First-principles data

Crystal	Space group	Method	Result
BaTiN2	I-42d	PET-MAD-S 1.6 (machine-learned potential)	incompressibility 101 GPa
AlGa2AsO7	Cm	GGA-PBEsol	speed of sound (shear waves, polycrystal) 3.438 km/s; elastic-constant Debye temperature TD 512.2 K